Calculated properties

Cs$_2$NaYbBr$_6$ double perovskite | r²SCAN+rVV10 | distance to the convex hull: 0.0 meV atom⁻¹ | cohesive energy: 3.38 eV per atom | mass density: 4.51 g/cm³ | formation energy E$_f$ calculated with spin–orbit coupling (SOC): -2.006 eV per atom
NaCaNi in P$\bar{3}$m1, #164 | r²SCAN | Ca 3d partial density of states at the Fermi level per eV per Ca atom: 0.32 | Ni 3d partial density of states at the Fermi level per eV per Ni atom: 0.43
Y$_2$Mo$_3$Ge$_4$ in P2$_1$/c, #14 | r²SCAN | volume: 18 Å³ per atom
NaGdMgWO6 in P21 | r²SCAN | Gd quadrupolar coupling magnitude: 352 MHz | highest nuclear quadrupole resonance frequency of gadolinium: 176 MHz | electric field gradient (EFG) V$_{zz}$ at magnesium nuclei: 0.22 ×10²¹ V/m² | electric field gradient asymmetry η at the magnesium nucleus: 0.66 | Mg quadrupolar coupling magnitude: 1.04 MHz | highest nuclear quadrupole resonance frequency of magnesium: 0.291 MHz